Simulation summary

According to TASK, near-interface N_O in an a-Al₂O₃/a-InGaZnO₄ stack (0.6 Å deep in a-InGaZnO₄, measured from interface 2) (remark: one site in one model; the glass itself may hold the carrier; the same calculation in HSE06 missed its lab check) has an ε(+1/0) − E_VBM, a-InGaZnO₄ of 0.95 eV and an ε(0/-1) − E_VBM, a-InGaZnO₄ of 1.63 eV.